DFT results

With PET-MAD-S 1.6 (machine-learned potential), we obtain for cubic BiHgBaK (F-43m, No. 216) a minimum optical phonon frequency ω_min at the Γ point (imaginary modes negative) of 33.46 cm-1.
With PET-OMat-S (machine-learned potential), we obtain for cubic SnInNi (F-43m, No. 216) a minimum optical phonon frequency ω_min at the Γ point (imaginary modes negative) of 133.2 cm-1.
Calculations on Ga2BiSbO8 (Immm) with MACE-MPA-0 (machine-learned potential) yield a minimum optical phonon frequency ω_min at the Γ point (imaginary modes negative) of 78.45 cm-1.
With PET-OMat-S (machine-learned potential), we obtain for rhombohedral Ni3Mn2 (R-3m, No. 166) a minimum optical phonon frequency ω_min at the Γ point (imaginary modes negative) of 95.44 cm-1.